Calculated properties

## ThP2O7 (P21), (010) surface
DFT-r2SCAN results
surface energy: 0.7 J/m2

## CaSb₃S₃Br₅ (101) surface (Pm)
r²SCAN+rVV10 results
surface energy: 0.3 J/m2

## Sc18Sb4N17 (P-3m1), (0001) surface
r²SCAN+rVV10 results
surface energy: 0.2 J/m2

## Ta₃Al₃C (331) surface (Fd3̄m)
DFT-r2SCAN results
remark: perhaps lowered by a distortion
surface energy: 2.3 J/m2

## Ta₃Re₄Al (114) surface (I4/mmm)
DFT-PBEsol results
surface energy: 3.2 J/m2

## AgHfTi2S6 (P-31m), (2-1-12) surface
DFT-r2SCAN results
surface energy: 0.4 J/m2

## LuTa₄Re₃Os₂ (101̄1) surface (R3̄m)
DFT-r2SCAN results
surface energy: 3.3 J/m2

## Cs₂Pt(CN)₄ (111) surface (I4/mcm)
DFT-r2SCAN results
surface energy: 0.1 J/m2

## Hf₁₂Re₅Os₄Au₅ (001) surface (P4/mmm)
DFT-r2SCAN results
surface energy: 1.4 J/m2

## Bi13O20 (R3), (0001) surface
DFT-r2SCAN results
remark: may be polar
surface energy: 0.6 J/m2

## Ni2CuGe3 (P63/mcm), (21-32) surface
DFT-r2SCAN results
remark: perhaps lowered by a distortion
surface energy: 1.2 J/m2

## Ni₄GeSi (013) surface (Pnma), ISPIN = 1
DFT-r2SCAN results
surface energy: 1.9 J/m2

## 1T'-molybdenum ditelluride (001) surface
r²SCAN+D4 results
surface energy: 0.1 J/m2

## olivine-type CaYGaO4 (Pnma), (301) surface
DFT-r2SCAN results
surface energy: 1.2 J/m2

## Ba₃HgNb₂O₉ (101̄2) surface (P3̄m1)
DFT-r2SCAN results
surface energy: 0.8 J/m2

## In₅Ga₃O₁₂ (112̄0) surface (P6₃/mmc)
DFT-r2SCAN results
surface energy: 1.3 J/m2

## Y₄Ir₃ (111) surface (I4̄3d)
DFT-r2SCAN results
surface energy: 1.3 J/m2

## LiBiO₂(OH)₂ (110) surface (P2₁/c)
r²SCAN+D4 results
surface energy: 0.7 J/m2

## Sc₃WRe₅ (011̄2) surface (R3̄m)
DFT-r2SCAN results
surface energy: 2.8 J/m2

## Ag₃CuS₃ (011) surface (P2₁/m)
DFT-r2SCAN results
surface energy: 0.2 J/m2

## Ru₃Pt₂ (0001) surface (R3̄m)
DFT-r2SCAN results
surface energy: 1.3 J/m2

## scheelite-type dysprosium niobate (114) surface
DFT-r2SCAN results
surface energy: 1.2 J/m2

## Pt₂Sc₂O₇ (110) surface (Fd3̄m)
DFT-r2SCAN results
surface energy: 2.3 J/m2

## Zn₈FeGa₃O₉N₃ (11̄0) surface (P1)
DFT-r2SCAN results
surface energy: 1.2 J/m2

## Ga₂SiS₂ (011̄4) surface (P3̄m1)
r²SCAN+D4 results
remark: perhaps lowered by a distortion
surface energy: 0.9 J/m2

## RbAgZrTeSe₂ (011) surface (Cmcm)
r²SCAN+rVV10 results
surface energy: 0.4 J/m2

## Zr₂TiSi (210) surface (P4₂/n)
DFT-r2SCAN results
surface energy: 1.9 J/m2

## Zr₃N (011̄2) surface (R3̄c)
DFT-r2SCAN results
surface energy: 1.9 J/m2

## beta-yttrium pyrosilicate (201̄) surface
DFT-r2SCAN results
surface energy: 1.2 J/m2

## sodium nitrate (NaNO₃) (P4₃32), (100) surface plane
r²SCAN+rVV10 results
surface energy: 0.2 J/m2

## CrB-type tantalum monoboride (131) surface
DFT-PBEsol results
surface energy: 3.8 J/m2

## Y₂NiHfO₆ (101) surface (P2₁/c)
r²SCAN+U results
surface energy: 1.5 J/m2